Computed values

Formula, Symmetry, Method, Result
Zr7In3, C2/m, r2SCAN meta-GGA, Zr 4d orbital occupancy per atom 3.1; band center ε_4d − EF of occupied Zr states -1.38 eV; In 5s orbital occupancy per atom 1.1; band center ε_5s − EF of occupied In states -6.14 eV; In 5p orbital occupancy per atom 2.4; band center ε_5p − EF of occupied In states -2.32 eV
SrYCuSi3, Fmmm, r2SCAN meta-GGA, Y 4d orbital occupancy per atom 2.1; band center ε_4d − EF of occupied Y states -2.43 eV; Cu 3d orbital occupancy per atom 9.7; band center ε_3d − EF of occupied Cu states -3.72 eV; Si 3p orbital occupancy per atom 3.3; band center ε_3p − EF of occupied Si states -3.34 eV
YSc3Se4, Cmmm, r2SCAN meta-GGA, Y 4d orbital occupancy per atom 2.3; Sc 3d orbital occupancy per atom 2.0; band center ε_3d − EF of occupied Sc states -3.15 eV; Se 4p orbital occupancy per atom 4.7; band center ε_4p − EF of occupied Se states -5.32 eV
zinc germanium arsenide, P-4m2, r2SCAN meta-GGA, Zn 3d orbital occupancy per atom 10; band center ε_3d − EF of occupied Zn states -7.17 eV; Ge 4s orbital occupancy per atom 1.4; band center ε_4s − EF of occupied Ge states -9.64 eV; Ge 4p orbital occupancy per atom 2.4; As 4s orbital occupancy per atom 1.7
Sr5CaO6, C2/m, r2SCAN meta-GGA, O 2p orbital occupancy per atom 5.4; occupied O 2p band center relative to the valence band maximum -0.80 eV
Y2RuSi2, C2/m, r2SCAN meta-GGA, Y 4d orbital occupancy per atom 2.1; band center ε_4d − EF of occupied Y states -2.28 eV; Ru 4d orbital occupancy per atom 7.5; band center ε_4d − EF of occupied Ru states -2.53 eV; Si 3p orbital occupancy per atom 2.9; band center ε_3p − EF of occupied Si states -2.99 eV
AgCuSn2S4, Fmm2, r2SCAN meta-GGA, Ag 4d orbital occupancy per atom 9.9; band center ε_4d − EF of occupied Ag states -3.83 eV; Cu 3d orbital occupancy per atom 9.7; band center ε_3d − EF of occupied Cu states -1.93 eV; Sn 5s orbital occupancy per atom 1.5; band center ε_5s − EF of occupied Sn states -7.19 eV
La2Au2In3, C2/m, r2SCAN meta-GGA, In 5s orbital occupancy per atom 1.2; band center ε_5s − EF of occupied In states -5.68 eV; In 5p orbital occupancy per atom 2.2; band center ε_5p − EF of occupied In states -2.67 eV
TlHgSbCl6, P-31c, r2SCAN+rVV10, Tl 6s orbital occupancy per atom 2.0; occupied Tl 6s band center relative to the valence band maximum -3.37 eV; Tl 6p orbital occupancy per atom 0.7; Hg 5d orbital occupancy per atom 10; occupied Hg 5d band center relative to the valence band maximum -6.08 eV; Sb 5s orbital occupancy per atom 2.0
NpPS4, I4_1/acd, r2SCAN meta-GGA, Np 6d orbital occupancy per atom 1.8; Np 5f orbital occupancy per atom 4.2; occupied Np 5f band center relative to the valence band maximum -0.22 eV; P 3p orbital occupancy per atom 2.8; S 3p orbital occupancy per atom 4.5; occupied S 3p band center relative to the valence band maximum -3.14 eV
C8H7IO2Ru, P-1, r2SCAN+rVV10, O 2p orbital occupancy per atom 4.4; occupied O 2p band center relative to the valence band maximum -6.50 eV; I 5p orbital occupancy per atom 5.4; occupied I 5p band center relative to the valence band maximum -1.09 eV
RbAgHgCl5, C2/c, r2SCAN+rVV10, Cl 3p orbital occupancy per atom 5.6; band center ε_3p − EF of occupied Cl states -2.35 eV
Ba2CaB6O12, R-3c, r2SCAN meta-GGA, Ba 5p orbital occupancy per atom 5.9; occupied Ba 5p band center relative to the valence band maximum -9.96 eV; B 2p orbital occupancy per atom 1.1; occupied B 2p band center relative to the valence band maximum -4.71 eV; O 2p orbital occupancy per atom 5.0; occupied O 2p band center relative to the valence band maximum -2.65 eV
Pt9AgSn2, P4/mmm, r2SCAN meta-GGA, Pt 5d orbital occupancy per atom 9.0; band center ε_5d − EF of occupied Pt states -3.19 eV; Ag 4d orbital occupancy per atom 9.8; band center ε_4d − EF of occupied Ag states -4.20 eV; Sn 5s orbital occupancy per atom 1.4; band center ε_5s − EF of occupied Sn states -8.12 eV
Hf2ZrPdCu2Al3, Amm2, r2SCAN meta-GGA, Cu 3d orbital occupancy per atom 9.6; band center ε_3d − EF of occupied Cu states -3.59 eV; Al 3p orbital occupancy per atom 2.5; band center ε_3p − EF of occupied Al states -2.97 eV
FeRuSb6, C2/m, r2SCAN+rVV10, Fe 3d orbital occupancy per atom 6.7; band center ε_3d − EF of occupied Fe states -2.47 eV; Ru 4d orbital occupancy per atom 7.6; band center ε_4d − EF of occupied Ru states -2.00 eV; Sb 5s orbital occupancy per atom 1.7; band center ε_5s − EF of occupied Sb states -9.11 eV
ThFe2Si2, I4/mmm, r2SCAN meta-GGA, Si 3p orbital occupancy per atom 3.0; band center ε_3p − EF of occupied Si states -3.40 eV
Ba3AgFe2O9, P-3m1, r2SCAN+U, O 2p orbital occupancy per atom 5.1; band center ε_2p − EF of occupied O states -2.03 eV
Rh2ZnGa, Pmma, r2SCAN meta-GGA, Rh 4d orbital occupancy per atom 8.6; band center ε_4d − EF of occupied Rh states -2.41 eV; Zn 3d orbital occupancy per atom 10; band center ε_3d − EF of occupied Zn states -6.97 eV; Ga 4s orbital occupancy per atom 1.0; band center ε_4s − EF of occupied Ga states -7.57 eV
BaAuSn, Imm2, r2SCAN meta-GGA, Ba 5p orbital occupancy per atom 6.0; band center ε_5p − EF of occupied Ba states -14.19 eV; Au 5d orbital occupancy per atom 9.8; band center ε_5d − EF of occupied Au states -4.76 eV; Sn 5s orbital occupancy per atom 1.7; band center ε_5s − EF of occupied Sn states -7.53 eV
C14H14FeO7, P21, r2SCAN+rVV10, O 2p orbital occupancy per atom 4.4; occupied O 2p band center relative to the valence band maximum -4.56 eV
Rb2NiMnSe4, Fddd, r2SCAN+rVV10, Se 4p orbital occupancy per atom 4.8; band center ε_4p − EF of occupied Se states -2.46 eV
Fe14IrGa, Cmmm, r2SCAN meta-GGA, Ga 4p orbital occupancy per atom 2.9; band center ε_4p − EF of occupied Ga states -4.12 eV
ordered K2AuSb0.5As0.5, Amm2, r2SCAN+rVV10, K 3p orbital occupancy per atom 6.0; occupied K 3p band center relative to the valence band maximum -14.73 eV; Au 5d orbital occupancy per atom 9.8; occupied Au 5d band center relative to the valence band maximum -3.77 eV; Sb 5s orbital occupancy per atom 1.7; occupied Sb 5s band center relative to the valence band maximum -8.57 eV
Sr3Ga4, Cmcm, r2SCAN meta-GGA, Ga 4s orbital occupancy per atom 1.3; band center ε_4s − EF of occupied Ga states -6.00 eV; Ga 4p orbital occupancy per atom 2.6; band center ε_4p − EF of occupied Ga states -1.98 eV
Cs3PdPb4, Pmmn, r2SCAN meta-GGA, Pb 6p orbital occupancy per atom 2.7; band center ε_6p − EF of occupied Pb states -1.40 eV
SrPd4As2, Cmmm, r2SCAN meta-GGA, Pd 4d orbital occupancy per atom 9.3; band center ε_4d − EF of occupied Pd states -2.90 eV; As 4s orbital occupancy per atom 1.6; band center ε_4s − EF of occupied As states -11.76 eV; As 4p orbital occupancy per atom 3.7; band center ε_4p − EF of occupied As states -4.06 eV
Y6C2O2N, C2/m, r2SCAN meta-GGA, Y 4d orbital occupancy per atom 1.7; band center ε_4d − EF of occupied Y states -2.83 eV; C 2p orbital occupancy per atom 3.4; band center ε_2p − EF of occupied C states -2.04 eV; O 2p orbital occupancy per atom 4.9; band center ε_2p − EF of occupied O states -5.44 eV
PbBiBr5, P2_1/m, r2SCAN+rVV10, Br 4p orbital occupancy per atom 5.4; occupied Br 4p band center relative to the valence band maximum -1.43 eV
Ba2PdZnAl6, R-3m, r2SCAN meta-GGA, Al 3p orbital occupancy per atom 2.5; band center ε_3p − EF of occupied Al states -3.09 eV
C12H12HoNaO12, C222_1, r2SCAN+rVV10, Ho 5d orbital occupancy per atom 1.2; occupied Ho 5d band center relative to the valence band maximum -4.21 eV; H 1s orbital occupancy per atom 0.5; occupied H 1s band center relative to the valence band maximum -5.90 eV; C 2p orbital occupancy per atom 2.4; occupied C 2p band center relative to the valence band maximum -4.96 eV
Ca8Cu3In4N5, Immm, r2SCAN meta-GGA, N 2p orbital occupancy per atom 4.8; band center ε_2p − EF of occupied N states -2.94 eV